DFT results

With r²SCAN+rVV10, we obtain for interstitial Ru in 2H-MoTe2 (space group P63/mmc) (remark: the spin is unsure; a lower state may be missing) a unpaired electrons (charge +1) of 1, a unpaired electrons (charge -1) of 1, a unpaired electrons (charge -2) of 0.0, a local moment on the Ru atom (charge +1, in its PAW sphere) of 0.58 μB and a local moment on the Ru atom (charge -1, in its PAW sphere) of 0.10 μB.